First-principles data

DFT (PBEsol) predicts that AlCo (space group P-3m1) has a density of states within about 0.2 eV of the Fermi level of 0.838 states/eV per atom, a spin polarisation near the Fermi level of -47.49 % and a largest spin moment on one atom of 1.818 μB. r²SCAN+rVV10 predicts that HfSe3TeZr (space group P3m1) has a density of states within about 0.2 eV of the Fermi level of 0.137 states/eV per atom. r2SCAN meta-GGA gives a two-dimensional structure of S2V a density of states within about 0.2 eV of the Fermi level of 0.775 states/eV per atom. r²SCAN+rVV10 predicts that B3N4Sc (space group P-6m2) (at the lattice parameters of AlB3N4) has a density of states within about 0.2 eV of the Fermi level of 0.190 states/eV per atom. DFT (PBE) gives GaInSb2 (space group Pmmn) a density of states within about 0.2 eV of the Fermi level of 0.511 states/eV per atom. DFT (PBEsol) predicts that CGe3Si2 (space group P3m1) (-1% equibiaxial strain in (11-20)) has a density of states within about 0.2 eV of the Fermi level of 0.084 states/eV per atom, an energy relative to the unstrained cell of 2.510 meV/atom and a mean in-plane stress, positive in tension of -2.091 GPa. DFT (PBEsol) predicts that Pb3Si5 (space group R3m) has a density of states within about 0.2 eV of the Fermi level of 0.109 states/eV per atom. DFT (PBEsol) predicts that CMoNbSi (space group P3m1) (at the lattice parameters of WMoCSi) has a density of states within about 0.2 eV of the Fermi level of 0.708 states/eV per atom, a mean Fermi velocity of 2.714 10⁵ m/s, a Drude plasma energy (mean over directions) of 3.730 eV, a Drude plasma energy (in the basal plane) of 3.642 eV, a Drude plasma energy (along c) of 3.901 eV and a resistivity times mean free path, ρλ (mean over directions) of 10.76 10⁻¹⁶ Ω m².